2H-WSe2 (space group P63/mmc), Mo on W's site next to P on Se's site, 2H polytype, at the measured lattice, charge -1
functional: r2SCAN meta-GGA
remark: such values missed their lab check, which had only other elements
W 4f initial-state CLS (binding-energy scale, perfect-crystal reference) of one atom at a distance of 4.2 Å from the defect centre: -0.32 eV